First-principles data

Task: estimate the PBEsol result for tetragonal Ti2ZnAl [I4/mmm, #139].
Answer: C13 105.8 GPa, C33 159.1 GPa, C44 117.2 GPa, isotropically averaged Drude plasma energy 4.361 eV, in-plane Drude plasma frequency 4.777 eV and Drude plasma frequency for light polarized along c 3.377 eV

Task: estimate the WC result for orthorhombic LiTlBr2 [Cmcm, #63].
Answer: CBM effective mass 0.50 mₑ

Q: What does PBEsol give for rhombohedral Sn3NO4F3 [R3, #146] (P = 2.5 GPa) (remark: doubtful: two programs disagree under PBEsol)?
A: The atomic volume is 15.4 Å³/atom.

Task: estimate the PBEsol result for rhombohedral NaPt2Se3 [R-3m, #166] (remark: doubtful).
Answer: static ε_r 16.1

Task: estimate the LDA result for hexagonal LiSrAs [P-6m2, #187].
Answer: CBM effective mass 0.83 mₑ

Task: estimate the B1WC result for orthorhombic Ag2ZnGeS2Se2 [Fmm2, #42].
Answer: theoretical E_g (direct) 1.033 eV

Task: estimate the HSE06 result for tetragonal Mg3Cd3Zn2O8 [P4mm, #99].
Answer: formation energy -1.71 eV per atom

Q: What does r2SCAN give for NiCoGe2Si2 [R3m]?
A: The theoretical electronic band gap is 0.00 eV.